Calculated properties

Compound & Case & Method & Remark & Result \\
\hline
amorphous In-Zn mixed oxide with a molar In-to-Zn ratio of 1:5 & Zn atom (bonded to 4 O; 3.60 Å from the defect) at interstitial H (charge -1; as H on metal; nearest metals Zn at 1.7 Å, Zn at 1.7 Å, Zn at 2.6 Å, In at 2.6 Å and In at 3.3 Å) & r²SCAN & such values missed their lab check; a learned potential made the glass; usually not the lowest form at this charge; the sign means little, as η is near 1 & C_Q (e²qQ/h) of ⁶⁷Zn -14.8 MHz; η (EFG) 0.98 \\
amorphous In-Zn mixed oxide with a molar In-to-Zn ratio of 1:3 & Zn atom (bonded to 4 O; 3.38 Å from the defect) (the lower in coupling of 2 such) at interstitial H (charge -1; as H on metal; nearest metals Zn at 1.7 Å, Zn at 1.8 Å, Zn at 2.4 Å, Zn at 3.0 Å and Zn at 3.3 Å) & LAK on r²SCAN geometries & such values missed their lab check; a learned potential made the glass; it may ionize in a larger cell; usually not the lowest form at this charge & C_Q (e²qQ/h) of ⁶⁷Zn 28.8 MHz \\
amorphous multicomponent oxide with In, Ga and Zn cations in a mole ratio of 1:1:2 & Zn atom (bonded to 3 O and 1 H; to 4 O without the defect; 1.81 Å from the defect) at an O vacancy holding one H (charge +1; as H on metal; the missing O was bonded to 1 In and 2 Zn; nearest metals Zn at 1.9 Å, Zn at 1.9 Å, In at 2.8 Å, Ga at 3.2 Å and Ga at 3.4 Å) & r²SCAN & such values missed their lab check; a learned potential made the glass & C_Q (e²qQ/h) of ⁶⁷Zn 21.9 MHz; η (EFG) 0.27 \\
amorphous Ga-Zn oxide (Ga:Zn = 1:1) & Zn atom (bonded to 4 O; 3.55 Å from the defect) at an O vacancy (charge +2; the missing O was bonded to 3 Ga; nearest metals Ga at 1.8 Å, Ga at 1.8 Å, Ga at 2.3 Å, Zn at 3.3 Å and Zn at 3.4 Å) & r²SCAN & such values missed their lab check; a learned potential made the glass; includes a lasting rearrangement of the glass & C_Q (e²qQ/h) of ⁶⁷Zn 21.5 MHz; η (EFG) 0.83 \\
amorphous multicomponent oxide with In, Ga and Zn cations in a mole ratio of 2:1:3 & Zn atom (bonded to 3 O; 3.43 Å from the defect) at an O vacancy holding one H (charge +1; as H on metal; the missing O was bonded to 1 Ga and 2 Zn; nearest metals Ga at 1.8 Å, Zn at 1.9 Å, Zn at 2.1 Å, Zn at 2.9 Å and Ga at 3.3 Å) & HSE06 on r²SCAN geometries & such values missed their lab check; a learned potential made the glass & C_Q (e²qQ/h) of ⁶⁷Zn 51.7 MHz \\
amorphous In-Ga-Zn oxide (In:Ga:Zn = 1:3:6) & Zn atom (with a share of the trapped electrons; neighbours O at 1.98, 2.04 and 2.18 Å; nearest metal Ga at 2.61 Å; 1.67 Å from the defect) at an O vacancy (charge 0; the missing O was bonded to 1 Ga and 3 Zn; nearest metals Ga at 1.6 Å, Zn at 1.7 Å, Zn at 1.8 Å, Zn at 2.7 Å and Zn at 3.0 Å) & LAK on r²SCAN geometries & such values missed their lab check; a learned potential made the glass & C_Q (e²qQ/h) of ⁶⁷Zn 18.1 MHz; η (EFG) 0.67 \\
amorphous In-Zn oxide (In:Zn = 1:2) & Zn atom (bonded to 4 O; 3.36 Å from the defect) at interstitial H (charge -1; as a hydroxyl; nearest metals Zn at 2.7 Å, In at 2.7 Å, Zn at 2.8 Å, Zn at 3.1 Å and Zn at 3.1 Å) & r²SCAN & such values missed their lab check; a learned potential made the glass; it may ionize in a larger cell; metals trap two of the electrons, and in HSE06 such forms are almost never as stable as charge +1; includes a lasting rearrangement of the glass & C_Q (e²qQ/h) of ⁶⁷Zn 17.2 MHz; η (EFG) 0.20 \\
amorphous In-Zn mixed oxide with a molar In-to-Zn ratio of 1:1 & Zn atom (bonded to 3 O and 1 H; to 4 O without the defect; 1.78 Å from the defect) at an O vacancy with one H 2.3 Å away (charge -1; as H on metal; the missing O was bonded to 1 In and 3 Zn; the metals nearest to the vacant site are In at 1.9 Å, Zn at 2.0 Å, Zn at 2.2 Å, Zn at 2.2 Å and In at 3.0 Å) & HSE06 on r²SCAN geometries & such values missed their lab check; a learned potential made the glass; it may ionize in a larger cell; metals trap two of the electrons, and in HSE06 such forms are almost never as stable as charge +1 & C_Q (e²qQ/h) of ⁶⁷Zn 22.3 MHz \\
amorphous Ga-Zn mixed oxide with a molar Ga-to-Zn ratio of 1:2 & Zn atom (bonded to 4 O; 2.89 Å from the defect) at an O vacancy holding two H (charge +2; as one H on metal and a hydroxyl; the missing O was bonded to 2 Ga and 1 Zn; nearest metals Ga at 1.9 Å, Ga at 1.9 Å, Ga at 2.9 Å, Zn at 3.0 Å and Zn at 3.3 Å) & LAK on r²SCAN geometries & such values missed their lab check; a learned potential made the glass & C_Q (e²qQ/h) of ⁶⁷Zn 23.9 MHz \\
amorphous multicomponent oxide with In, Ga and Zn cations in a mole ratio of 2:1:2 & Zn atom (neighbours O at 1.90, 1.92 and 1.94 Å; nearest metal Zn at 2.77 Å; 2.52 Å from the defect) at an O vacancy (charge +2; the missing O was bonded to 2 In and 1 Zn; nearest metals In at 2.2 Å, In at 2.3 Å, Zn at 2.5 Å, Zn at 2.9 Å and Ga at 3.5 Å) & LAK on r²SCAN geometries & such values missed their lab check; a learned potential made the glass & C_Q (e²qQ/h) of ⁶⁷Zn 52.6 MHz; η (EFG) 0.12 \\
amorphous multicomponent oxide with In, Ga and Zn cations in a mole ratio of 1:2:1 & Zn atom (bonded to 4 O; 2.60 Å from the defect) at interstitial H (charge -1; as H on metal; nearest metals Ga at 1.6 Å, Zn at 2.6 Å, Ga at 2.8 Å, Zn at 2.9 Å and In at 3.0 Å) & r²SCAN & such values missed their lab check; a learned potential made the glass; usually not the lowest form at this charge; includes a lasting rearrangement of the glass & C_Q (e²qQ/h) of ⁶⁷Zn -13.8 MHz; η (EFG) 0.49 \\
amorphous multicomponent oxide with In, Ga and Zn cations in a mole ratio of 5:1:6 & Zn atom (bonded to 5 O; to 4 O without the defect; 2.44 Å from the defect) at interstitial H (charge -1; as a hydroxyl; nearest metals Zn at 2.3 Å, Zn at 2.4 Å, Zn at 2.5 Å, In at 2.5 Å and Zn at 2.8 Å) & r²SCAN & such values missed their lab check; a learned potential made the glass; it may ionize in a larger cell; metals trap two of the electrons, and in HSE06 such forms are almost never as stable as charge +1 & C_Q (e²qQ/h) of ⁶⁷Zn -13.8 MHz; η (EFG) 0.52 \\
amorphous multicomponent oxide with In, Ga and Zn cations in a mole ratio of 5:1:3 & Zn atom (with a share of the trapped electrons; neighbours O at 2.00, 2.02 and 2.03 Å; nearest metal Ga at 2.46 Å; 1.57 Å from the defect) at an O vacancy (charge 0; the missing O was bonded to 1 In, 1 Ga and 1 Zn; nearest metals Ga at 1.4 Å, Zn at 1.6 Å, In at 2.1 Å, Zn at 3.3 Å and Zn at 3.4 Å) & HSE06 on r²SCAN geometries & such values missed their lab check; a learned potential made the glass & C_Q (e²qQ/h) of ⁶⁷Zn 12.6 MHz; η (EFG) 0.64 \\
amorphous In-Zn oxide (In:Zn = 2:1) & Zn atom (bonded to 4 O; to 5 O without the defect; 3.71 Å from the defect) at an O vacancy holding one H (charge +1; as H on metal; the missing O was bonded to 4 In; nearest metals In at 2.1 Å, In at 2.2 Å, In at 2.4 Å, In at 2.8 Å and Zn at 3.7 Å) & HSE06 on r²SCAN geometries & such values missed their lab check; a learned potential made the glass; the structure isn't a minimum in HSE06 & C_Q (e²qQ/h) of ⁶⁷Zn 31.0 MHz \\
amorphous multicomponent oxide with In, Ga and Zn cations in a mole ratio of 1:1:4 & Zn atom (bonded to 3 O; to 4 O without the defect; 2.06 Å from the defect) at an O vacancy (charge 0; the missing O was bonded to 3 Zn; nearest metals Zn at 1.6 Å, Zn at 1.7 Å, Zn at 2.1 Å, Zn at 3.0 Å and Zn at 3.0 Å) & r²SCAN & such values missed their lab check; a learned potential made the glass & C_Q (e²qQ/h) of ⁶⁷Zn -32.7 MHz; η (EFG) 0.72 \\
amorphous Ga-Zn oxide (Ga:Zn = 2:1) & Zn atom (bonded to 4 O at 1.95 to 2.19 Å), defect-free, quenched sample 8 & LAK on r²SCAN geometries & such values missed their lab check; a learned potential made the glass & C_Q (e²qQ/h) of ⁶⁷Zn 26.7 MHz \\